Calculated properties

Calculations on Ti6Zn2AlIn3 in I4mm with r²SCAN+SOC (remark: doubtful: it includes the strain energy of another functional's geometry) yield a mixing enthalpy with respect to P4/mmm Ti3ZnAl2 and P4/mmm Ti3ZnIn2 of 6.373 meV atom⁻¹. Calculations on Ti3ZnAlIn in I4/mmm with r²SCAN+SOC (remark: doubtful: it includes the strain energy of another functional's geometry) yield a mixing enthalpy with respect to P4/mmm Ti3ZnAl2 and P4/mmm Ti3ZnIn2 of 12.72 meV atom⁻¹.